DFT results

Calculations on an O substitutional on N in beta-GaN (sublattice concentration 1/16) with LDA (remark: doubtful) yield a substitution energy of -1.00 eV.

Calculations on Cl substituting for Se in Sc2O2Se (space group I4/mmm) (1 in 5) with WC (remark: doubtful: it includes the strain energy of another functional's geometry) yield a substitution energy of -0.23 eV.

Calculations on an Au substitutional on Os in tetragonal thorium osmium silicide ThOs₂Si₂ (space group I4/mmm) (sublattice concentration 1/10) with r2SCAN yield a substitution energy of 0.82 eV.

With revPBE, we obtain for a Si substitutional on Ga (site 4 of 5) in trigonal gallium aluminum antimonide Ga₅AlSb₆ (space group P3m1) (sublattice concentration 1/15) (remark: doubtful: it includes the strain energy of another functional's geometry) a substitution energy of 1.00 eV.

With PBEsol, we obtain for a Bi substitutional on Se in rhombohedral GeSb₂Se₂Te₂ (space group R3̄m) (sublattice concentration 1/8) a substitution energy of 0.71 eV.

With PBEsol, we obtain for a W substitutional on Ti in trigonal tantalum titanium molybdenum carbide Ta₂TiMoC₂ (space group P3m1) (sublattice concentration 1/4) a substitution energy of 0.44 eV.

Calculations on Sb substituting for Sn in Mg2SnGeO6 (space group R3) (1 in 4) with SevenNet-l3i5 (machine-learned potential) yield a substitution energy of 1.07 eV.

Calculations on a Ge substitutional on Sb in hexagonal SbVS₄ (space group P6̄m2) (sublattice concentration 1/4) with LDA (remark: doubtful: it includes the strain energy of another functional's geometry) yield a substitution energy of -0.70 eV.

With PET-OMat-S (machine-learned potential), we obtain for an Ag substitutional on Ti in rhombohedral titanium tantalum niobium carbide TiTa₂NbC₄ (space group R3m) (sublattice concentration 1/4) a substitution energy of 6.67 eV.

Calculations on a Se substitutional on C in cubic Hf₄C₃N (space group Pm3̄m) (sublattice concentration 1/12) with LAK (remark: doubtful: it includes the strain energy of another functional's geometry) yield a substitution energy of 2.60 eV.

Calculations on a P substitutional on Si (next to 4 Si) in trigonal GeSi₂ (space group P3m1) (sublattice concentration 1/16) with LDA yield a substitution energy of 0.23 eV.

Calculations on a Pt substitutional on Rh in cubic intermetallic Ru₃RhAl₄ (space group Im3̄m) (sublattice concentration 1/4) with r2SCAN yield a substitution energy of -0.38 eV.